{"formula": "Bi2Br2ClI3", "case": "sheet", "xc": "DFT (PBE)", "remark": "doubtful", "electron affinity χ [eV]": 4.07}
{"formula": "ReSTe", "sg": "I-4m2", "case": "H_i^0, 24-atom cell, from the pure elements", "xc": "DFT (PBEsol)", "formation enthalpy [eV]": 1.25}
{"formula": "MgSnO2", "sg": "P21/m", "xc": "DFT (PBEsol)", "average volume per atom [A^3/atom]": 15.9}
{"formula": "InGa2AlSb4", "sg": "Pmm2", "case": "neutral Ga-on-Sb antisite (next to 2 Al and 2 Ga), under -1.6% of biaxial strain in the (001) plane ({001} on the underlying tetragonal axes), 32-atom cell", "xc": "PBE+rVV10L", "computed energy separation between the highest filled and lowest empty states [eV]": 0.000}
{"formula": "CdSnAsP", "sg": "I212121", "xc": "DFT-LDA", "ΔH_mix relative to CdSnAs2 (I-42d) and CdSnP2 (I-42d) [meV per atom]": 2.786}
{"formula": "HfTi2N3(10-10) slab", "sg": "P-3m1", "case": "7.9 Å film", "xc": "vdW-DF", "density of electronic states g(E) within roughly 0.2 eV on either side of the Fermi level [states/eV per atom]": 0.493}
{"formula": "Mg3SSe2(10-10) slab", "sg": "P-3m1", "case": "13.1 Å film", "xc": "LAK", "electron affinity χ [eV]": 3.55}
{"formula": "WMoTe4", "sg": "P-6m2", "case": "neutral Te vacancy (next to 3 Mo), 24-atom cell, from the pure elements", "xc": "rev-vdW-DF2", "formation enthalpy [eV]": 2.90}
{"formula": "IrRu", "sg": "R-3m", "case": "Pt_Ru, 1 in 16", "xc": "PW91", "remark": "doubtful: it includes the strain energy of another functional's geometry", "substitutional energy [eV]": 0.01}
{"formula": "Ga6Se5S", "case": "Cl substituting for Se (site 5 of 5) in a sheet, 1 in 15", "xc": "r2SCAN meta-GGA", "length of lattice vector a [Å]": 3.775, "unit cell dimension b [Å]": 19.35, "thickness between the outermost atoms [Å]": 4.810, "avg. dopant–NN distance (3 neighbors) [Å]": 2.533, "relative change in area per atom [%]": 0.411}
{"formula": "magnesium metagermanate(100) slab", "sg": "C2/m", "case": "18.5 Å film", "xc": "DFT (PBEsol)", "surface energy [J m-2]": 0.36}
{"formula": "VPBr", "sg": "P3m1", "case": "sheet, 3 layers", "xc": "PBE+D3(BJ)", "remark": "doubtful", "workfunction [eV]": 5.07}
{"formula": "Al5PAs3Sb", "sg": "R3m", "case": "neutral Sb-on-P antisite, 40-atom cell", "xc": "PBE0", "computed max. energy gap near EF [eV]": 1.549, "computed energy separation between the highest filled and lowest empty states [eV]": 1.549}
{"formula": "Ir3Rh", "sg": "C2/m", "xc": "DFT-LDA", "density of electronic states g(E) within roughly 0.2 eV on either side of the Fermi level [states/eV per atom]": 0.968, "average vF [10⁵ m/s]": 5.712}
{"formula": "iridium(IV) sulfide", "sg": "Pa-3", "case": "Ru_Ir, 1 in 8", "xc": "DFT (PBE)", "remark": "doubtful", "density of electronic states g(E) within roughly 0.4 eV on either side of the Fermi level [states/eV per atom]": 0.652}
{"formula": "hcp cadmium metal(10-10) slab", "case": "10.2 Å film", "observed": "Cd (phase not stated): mean surface energy 0.67 J/m² (573 K)", "xc": "r²SCAN+rVV10", "remark": "doubtful: it includes the strain energy of another functional's geometry", "surface energy [J m-2]": 0.61}
{"formula": "CoSn2", "sg": "I4/mcm", "case": "neutral Sn interstitial, 24-atom cell", "xc": "DFT (PBEsol)", "density of electronic states g(E) within roughly 0.4 eV on either side of the Fermi level [states/eV per atom]": 0.513}
{"formula": "Ta2Co(101) slab", "sg": "I4/mcm", "case": "9.7 Å film", "xc": "DFT (PBE)", "surface energy [J m-2]": 2.80}
{"formula": "hafnium titanate", "case": "(001) film, about 7 Å thick (on the ordered crystal's own axes)", "xc": "HSE06 hybrid DFT", "computed direct band gap [eV]": 5.042}
{"formula": "ZrNiSi2(100) slab", "sg": "Pmn21", "case": "7.7 Å film", "xc": "DFT-LDA", "density of electronic states g(E) within roughly 0.2 eV on either side of the Fermi level [states/eV per atom]": 0.343}
{"formula": "Ca3BN3(110) slab", "sg": "P4/mmm", "case": "10.1 Å film", "xc": "DFT (PBE)", "E_vac − E_VBM [eV]": 2.81}
{"formula": "BiSbSeTe2", "sg": "P2/m", "case": "sheet, 1 layer", "xc": "r²SCAN+D3(BJ)", "cleavage energy Ecl [J m-2]": 0.31}
{"formula": "BaTaO3", "sg": "Pm-3m", "xc": "revTPSS", "density of electronic states g(E) within roughly 0.4 eV on either side of the Fermi level [states/eV per atom]": 0.228}
{"formula": "FePtNi", "sg": "P3m1", "xc": "PET-OMat-S (machine-learned potential)", "elastic stiffness c44 [GPa]": 68.51, "VRH Poisson's ratio": 0.311, "vL (polycrystal) [km s⁻¹]": 4.829, "aggregate shear-wave velocity VS [km s⁻¹]": 2.530, "elastic Debye temperature θD [K]": 357.9}
{"formula": "hexagonal gallium(III) nitride(10-10) slab", "case": "8.3 Å film", "xc": "PBEsol+D3", "surface energy [J m-2]": 2.07}
{"formula": "L12 FeNi3", "sg": "Pm-3m", "case": "(111) surface, 8.1 Å film", "xc": "DFT (PBEsol)", "largest on-site spin moment [Bohr magnetons]": 2.888}
{"formula": "Hf2SiSn(010) slab", "sg": "P21/m", "case": "5.9 Å film", "xc": "DFT (PBE)", "workfunction [eV]": 4.04}
{"formula": "aluminium nitride(001) slab", "sg": "Fm-3m", "case": "6.1 Å film", "observed": "AlN (P63mc): electron affinity 1.9 eV", "xc": "DFT-LDA", "electron affinity χ [eV]": 1.56}
{"formula": "TiPt3Si4", "sg": "Pm", "case": "V_Pt^0 (site 1 of 3), 32-atom cell, from the pure elements", "xc": "rev-vdW-DF2", "remark": "doubtful: it includes the strain energy of another functional's geometry", "formation enthalpy [eV]": 1.79}
{"formula": "NaBaGa3P4", "sg": "P-43m", "xc": "LDA (VWN)", "computed E_gap [eV]": 0.00}
{"formula": "TiCrO4(010) slab", "sg": "Cmmm", "case": "13.0 Å film", "xc": "WC", "magnetic moment per atom [μ_B/atom]": 0.33}
{"formula": "LiBeIrCu", "sg": "F-43m", "xc": "SevenNet-l3i5 (machine-learned potential)", "formation energy per atom [eV per atom]": -0.19}